{"formula": "LiZnCrF6", "sg": "P4_2nm", "xc": "derived from harmonic phonons (r2SCAN+U, with PBEsol+U's Born charges)", "harmonic CV per unit volume at 298 K from r2SCAN with a Hubbard U correction [MJ/(m³·K)]": 3.14}
{"formula": "LiTcN2", "sg": "P63/mmc", "case": "temperature: 300", "xc": "Boltzmann equation in PET-MAD, on a structure that the potential relaxed and DFT didn't", "coherence fraction κC/κL at 300 K (MLIP, BTE) [%]": 1, "four-phonon scattering rate normalized to the total rate for heat-carrying phonons at 300 K (BTE with MLP force constants) [%]": 17, "Λ50 at 300 K (phonon BTE, MLIP) [nm]": 29.1}
{"formula": "Zn2Al", "sg": "P6_3/mmc", "xc": "r2SCAN", "volume per atom [Å³/atom]": 14.9}
{"formula": "ZnAl2GeN4", "sg": "I-42m", "xc": "r2SCAN+rVV10", "enthalpy of formation [eV/atom]": -1.03}
{"formula": "BaMgAsH", "sg": "P3m1", "xc": "r2SCAN", "ρ [g/cm3]": 4.38, "energy relative to the most stable decomposition products [meV atom⁻¹]": -36, "atomisation energy per atom [eV/atom]": 3.23}
{"formula": "ZnB2S4", "sg": "I-4", "xc": "HSE06", "calculated energy gap [eV]": 3.70}
{"formula": "Y2Pd2H", "sg": "P4/mmm", "xc": "a learned potential, at 300 K with vibrations, on a structure that the potential relaxed and DFT didn't", "MLIP atomic volume at 300 K with phonon contributions [Å³/atom]": 17.54}
{"formula": "GaGeSe", "sg": "P-3m1", "xc": "HSE06 with spin-orbit coupling", "calculated energy gap [eV]": 0.97}